r²SCAN+rVV10 predicts that the manganese rhenium fluoride MnReF6 (R-3, #148) has a shear modulus μ of 21 GPa and a Young's modulus E of 52 GPa. r²SCAN+rVV10 gives the barium bismuth oxide BaBi2O6 (P-31m, #162) a shear modulus μ of 33 GPa and a Young's modulus E of 86 GPa. r²SCAN+rVV10 predicts that BaMo6Te3S3 (P-6, #174) has a shear modulus μ of 29 GPa and a Young's modulus E of 73 GPa. r²SCAN predicts that Ba3Si2As4 (C2/c) has a shear modulus μ of 25 GPa and a Young's modulus E of 62 GPa. r²SCAN gives the tantalum aluminum boride Ta3AlB8 (P6/mmm, #191) a shear modulus μ of 171 GPa and a Young's modulus E of 429 GPa. r²SCAN predicts that LaGaGe2O7 (P21/c, #14) has a shear modulus μ of 58 GPa and a Young's modulus E of 153 GPa. r²SCAN gives sodium tetratellurite (Na2Te4O9) (P-1, #2) a shear modulus μ of 18 GPa and a Young's modulus E of 44 GPa. r²SCAN predicts that the cerium rhodium antimonide CeRhSb (Pnma, #62) has a shear modulus μ of 38 GPa and a Young's modulus E of 102 GPa. r²SCAN gives the zirconium gallium carbide Zr4GaC2 (P63/mmc, #194) a shear modulus μ of 80 GPa and a Young's modulus E of 200 GPa. r²SCAN+rVV10 gives MoB4 (Immm) a shear modulus μ of 256 GPa and a Young's modulus E of 593 GPa. GGA-PBEsol predicts that Hf3Zn3N (Fd-3m) has a shear modulus μ of 91 GPa and a Young's modulus E of 227 GPa. GGA-PBEsol predicts that the yttrium platinum germanide Y2PtGe (P21/m, #11) has a shear modulus μ of 46 GPa and a Young's modulus E of 119 GPa.